r2SCAN+rVV10//rev-vdW-DF2 predicts that CHCCHCHO(a) → CCHCHO(a) + CH(a) on the platinum (111) surface (remark: the same calculation in rev-vdW-DF2 missed its lab check; the saddle has no imaginary mode on a rigid slab) has a transition-state energy relative to the adsorbed reactant of 1.10 eV.

rev-vdW-DF2 predicts that SiCl4(ads) → SiCl3(ads) + Cl(ads) on Si-terminated CoSi2(111), acac-precovered at 3.4 nm⁻² (1.49 nm² cell, acac: acetylacetonate) (remark: this method missed its lab check on clean surfaces' barriers; the surface itself rearranges; the layer rearranges into a lower form than its reference; the layer has a lower arrangement that the search missed; the barrier may be too high, as the path starts above the reactants' lowest state; counts from the reactant's rearranged layer; the top may be too high, as its layer is in a higher form than the reactant's; the barrier may be too low, as DFT didn't follow the whole path) has a transition-state energy relative to the adsorbed reactant of 1.13 eV.

rev-vdW-DF2 gives the reaction Ru(Me-amd)2(CO)2* → Ru(CH3NC(CH3)NCH2)(Me-amd)(CO)2* + H* on Ru(0001) precovered with 1.3 Me-amd per nm² (1.59 nm² cell, Me-amd: N,N'-dimethylacetamidinate) (remark: this method missed its lab check on clean surfaces' barriers; the search may have missed a lower arrangement of the layer) a transition-state energy relative to the adsorbed reactant of 0.42 eV and an apparent activation energy relative to the gas-phase reactant of -3.83 eV.

rev-vdW-DF2 predicts that the reaction Hf(N(CH3)2)3(NH2)(Cp)* → Hf(N(CH3)2)2(NH2)(Cp)* + N(CH3)2* on Hf/N-terminated HfN(100) (remark: this method missed its lab check) has a transition-state energy relative to the adsorbed reactant of 0.49 eV.

RPBE//rev-vdW-DF2 predicts that AlHI* → AlI* + H* on D0₂₃-ZrAl3(110), Al-terminated has a transition-state energy relative to the adsorbed reactant of 0.26 eV.

r2SCAN+rVV10//rev-vdW-DF2 predicts that the reaction Ni(iPr-dad)2* → Ni(iPr-dad)* + iPr-dad* on Ni/Si-terminated NiSi(111) precovered with 0.6 iPr-dad per nm² (1.54 nm² cell, iPr-dad: 1,4-diisopropyl-1,4-diazabutadiene) (remark: the same calculation in rev-vdW-DF2 missed its lab check on clean surfaces' barriers; the layer rearranges into a higher form than its reference, and a lower one may exist; DFT didn't follow the whole path) has a transition-state energy relative to the adsorbed reactant of 0.79 eV.

r2SCAN+rVV10//rev-vdW-DF2 predicts that the decomposition of surface-bound Si2H6 to surface-bound SiH3SiH2 and H on Ir(211) with 12.8 coadsorbed F atoms per nm² (1.09 nm² surface supercell) (remark: the same calculation in rev-vdW-DF2 missed its lab check on clean surfaces' barriers; the layer rearranges into a higher form than its reference, and a lower one may exist; a pose with a barely broken bond is lower; an adsorbed state may be short-lived; it may split as it lands; the barrier may be too low, as DFT didn't follow the whole path; an earlier saddle may be higher) has a transition-state energy relative to the adsorbed reactant of 0.21 eV.

r2SCAN+rVV10//rev-vdW-DF2 gives the breakup of surface-bound CH3OH into adsorbed CH3 and OH fragments on the (321) face of molybdenum already carrying 3.6 N(CH3)2 per square nanometer (1.11 nm² surface supercell) (remark: the same calculation in rev-vdW-DF2 missed its lab check on clean surfaces' barriers) a transition-state energy relative to the adsorbed reactant of 0.72 eV, an E_a of the reverse step, with the products adsorbed apart as the reference of 3.17 eV, an apparent activation energy relative to the gas-phase reactant of 0.22 eV and a change in apparent activation energy relative to the clean surface, both measured from the gas phase of 0.65 eV.

RPBE//rev-vdW-DF2 gives the dissociation of adsorbed CHCHCCHCHCHCO into adsorbed CHCHCCHCHCHC and O on Rh(100) a transition-state energy relative to the adsorbed reactant of 1.49 eV.

rev-vdW-DF2 predicts that the reaction Ni(CH2CHCH2)(Cp)* → Ni(CH2CCH2)(Cp)* + H* on Si-terminated NiSi2(111) precovered with 7.8 Cl per nm² (1.15 nm² surface supercell) (remark: this method missed its lab check on clean surfaces' barriers; the surface itself rearranges; the layer rearranges into a higher form than its reference, and a lower one may exist) has a transition-state energy relative to the adsorbed reactant of 3.02 eV and an apparent activation energy relative to the gas-phase reactant of 2.35 eV.

RPBE//rev-vdW-DF2 predicts that the reaction SiBrN(CH3)2* → N(CH3)2* + SiBr* on Si-terminated Mo5Si3(110) has a transition-state energy relative to the adsorbed reactant of 0.95 eV.

RPBE//rev-vdW-DF2 predicts that the reaction Pt(MeCp)(CH3)2* → Pt(MeCp)(CH3)* + CH3* on Si-terminated PtSi(011) (axes b < a < c) has a transition-state energy relative to the adsorbed reactant of 0.60 eV.

r2SCAN+rVV10//rev-vdW-DF2 predicts that the breakup of surface-bound CO2 into an adsorbed CO fragment and one oxygen adatom on the scandium/silicon-terminated (010) face of ScSi (c the shortest axis, b the longest) (remark: the same calculation in rev-vdW-DF2 missed its lab check; the saddle has no imaginary mode on a rigid slab) has a transition-state energy relative to the adsorbed reactant of 0.91 eV and an apparent activation energy relative to the gas-phase reactant of -1.52 eV.

rev-vdW-DF2 gives TaI5* → TaI4* + I* on Si-terminated TaSi2(10-12) with 11.8 Si/nm² preadsorbed (1.53 nm² surface supercell) (remark: this method missed its lab check on clean surfaces' barriers; an adsorbed state may be short-lived; the saddle has no imaginary mode on a rigid slab) a transition-state energy relative to the adsorbed reactant of 0.04 eV.

r2SCAN+rVV10//rev-vdW-DF2 gives the reaction Mo((CH3)3CN)2(N(CH3)2)2* → Mo((CH3)3CN)2(CH3NCH2)(N(CH3)2)* + H* on Si-terminated tetragonal MoSi2(112) precovered with 1.8 (CH3)3CN per nm² (1.65 nm² surface supercell) (remark: the same calculation in rev-vdW-DF2 missed its lab check on clean surfaces' barriers; the surface itself rearranges; the barrier may be far too high, as the path may not begin at the reactant's lowest pose; only an estimate, as no saddle converged) a transition-state energy relative to the adsorbed reactant of 0.92 eV.

optB88-vdW//rev-vdW-DF2 predicts that the decomposition AlH(CH3)Cl* → AlHCl* + CH3* on CuAl(001) in its η2 phase (Al/Cu-terminated, axes b < c < a) (remark: the same calculation in rev-vdW-DF2 missed its lab check) has a transition-state energy relative to the adsorbed reactant of 0.69 eV and an apparent activation energy relative to the gas-phase reactant of -1.41 eV.